DFT results

We ran LAK on r2SCAN geometries on Zn2SnO4 (P4122) doped with Zr on 6.25% of the Sn sites (7.7×10²⁰ cm⁻³) (periodic array of neutral dopants, at the undoped r2SCAN lattice, no spin-orbit coupling) (remark: not checked against measurements) and found that its average energy of the resonant Zr d level in the conduction band (VBM = 0) is 5.28 eV, its Zr d-band minimum in the conduction band (relative to EV) is 4.87 eV, its highest energy of the Zr d manifold in the CB relative to the VB edge is 5.52 eV, its electron occupancy of the resonant Zr d level in the CB is 0.0 % and its proportion of the zirconium d level in the conduction band residing on zirconium is 62 %.